Computed values

Task: estimate the r²SCAN result for a neutral V vacancy in HfVIr (Imma).
Answer: vacancy-induced change in total magnetic moment 0.00 μB

Q: What does r²SCAN give for a neutral Fe vacancy in Fe6Ga (C2/m)?
A: The vacancy-induced change in total magnetic moment is -1.97 μB.

Q: What does r²SCAN+U give for a neutral vacant tungsten site in wolframite-type manganese tungstate?
A: The vacancy-induced change in total magnetic moment is 2 μB.

Q: What does HSE06 give for a neutral vacant sulfur site in defect chalcopyrite cadmium thiogallate (I-4, no. 82)?
A: The vacancy-induced change in total magnetic moment is 0.00 μB.